{"compound": "Rb5H3Cl2", "space_group": "C2/m", "system": "(010) surface, 6.5 Å film", "method": "r²SCAN+D4", "remark": "doubtful: the cells may differ in a second way, such as a distortion that only some of them made, so their differences needn't come from the stated change", "electron affinity χ [eV]": 0.35}
{"compound": "Cs2SnCl4Br2", "space_group": "I4/mmm", "system": "(100) slab, slab thickness = 7.5 Å", "method": "DFT-PBEsol", "electron affinity χ [eV]": 4.56}
{"compound": "SrTeF6", "space_group": "C2/m", "system": "(010) slab, slab thickness = 9.5 Å", "method": "DFT-r2SCAN", "electron affinity χ [eV]": 2.82}
{"compound": "Cs2Zn2STe2", "space_group": "C2/m", "system": "(010) slab, slab thickness = 11.0 Å", "method": "OFR2", "electron affinity χ [eV]": 2.26}
{"compound": "CaSnO3", "space_group": "Pnma", "system": "(100) slab, slab thickness = 11.4 Å", "method": "N12", "electron affinity χ [eV]": 4.28}
{"compound": "Na2TiO3", "space_group": "C2/c", "system": "(001) slab, slab thickness = 10.0 Å", "method": "DFT-HSE06", "electron affinity χ [eV]": 1.30}
{"compound": "SnGe5", "space_group": "Cmc21", "system": "(100) slab, film thickness: 12.3 Å, termination: H", "method": "DFT-HSE06", "electron affinity χ [eV]": 3.22}
{"compound": "UO3", "space_group": "P212121", "system": "(100) slab, slab thickness = 7.8 Å", "method": "DFT-r2SCAN", "electron affinity χ [eV]": 5.73}
{"compound": "SrAuAs", "space_group": "I41md", "system": "(110) slab, slab thickness = 12.4 Å", "method": "PBEsol+D3(BJ)", "electron affinity χ [eV]": 3.50}
{"compound": "Si2Te", "system": "isolated sheet", "method": "MS2", "electron affinity χ [eV]": 4.20}
{"compound": "Ga2AsBi", "space_group": "I-42d", "system": "(110) slab, slab thickness = 19.1 Å", "method": "EV93", "electron affinity χ [eV]": 3.69}
{"compound": "Mg3SSe2", "space_group": "Immm", "system": "(001) slab, slab thickness = 11.4 Å", "method": "HISS", "electron affinity χ [eV]": 3.29}
{"compound": "Pb5CdS6", "space_group": "C2/m", "system": "(100) slab, slab thickness = 10.1 Å", "method": "HISS+SOC", "electron affinity χ [eV]": 4.41}
{"compound": "CdZn2O3", "space_group": "I-4m2", "system": "(100) surface, 8.3 Å film", "method": "DFT-r2SCAN", "electron affinity χ [eV]": 4.77}
{"compound": "MnCr2O8", "space_group": "P-3", "system": "isolated sheet, 2 monolayers", "method": "r²SCAN+rVV10", "electron affinity χ [eV]": 7.16}
{"compound": "HfPt2S3Se3", "system": "isolated sheet", "method": "TM", "remark": "doubtful", "electron affinity χ [eV]": 4.82}
{"compound": "Mg2ZnO3", "system": "(001) film, about 13 Å thick ({100} on the underlying cubic axes), with Hg for the outermost Zn", "method": "HLE17", "electron affinity χ [eV]": 3.99}
{"compound": "ScAgTe2", "space_group": "R3m", "system": "(11-20) slab, slab thickness = 4.2 Å", "method": "DFT-PBEsol", "electron affinity χ [eV]": 4.02}
{"compound": "PbCd2Se3", "space_group": "C2/c", "system": "(010) slab, slab thickness = 6.2 Å", "method": "DFT-HSE06", "electron affinity χ [eV]": 3.83}
{"compound": "SiGe", "space_group": "Cm", "system": "(010) surface, 3.9 Å film, hydrogen-capped", "method": "HSE06@PBE", "electron affinity χ [eV]": 2.59}
{"compound": "Cd2ZnSeTe2", "space_group": "I-4m2", "system": "(100) surface, 4.4 Å film", "method": "DFT-HSE06", "electron affinity χ [eV]": 3.26}
{"compound": "Ge4Se3Te", "space_group": "P21/m", "system": "sheet, 2 layers", "method": "rev-vdW-DF2", "electron affinity χ [eV]": 3.82}
{"compound": "NaGdSe2", "space_group": "R-3m", "system": "(11-20) slab, slab thickness = 4.1 Å", "method": "PBEsol+D3(BJ)+U+SOC", "electron affinity χ [eV]": 2.90}
{"compound": "ScAgSe2", "space_group": "P-3m1", "system": "(10-10) slab, slab thickness = 6.7 Å", "method": "MVS", "electron affinity χ [eV]": 4.14}